Y₃Ni₂Au (P4/mmm, #123) was studied in HSE06, where its volume equals 20.6 Å³/atom.
BaTiAs₂ (P6₃/mmc, #194) (biaxial ε∥ = +3.6%, (0001) plane) was studied in HISS, where its volume equals 25.5 Å³/atom.
Within HSE06, Ba₂F₅ (Ibam, #72) is found to have a volume of 17.1 Å³/atom.
Within LDA, InAl₃SbAs₃ (P3m1, #156) (biaxial ε∥ = +3%, (101̄0) plane) is found to have a volume of 25.9 Å³/atom.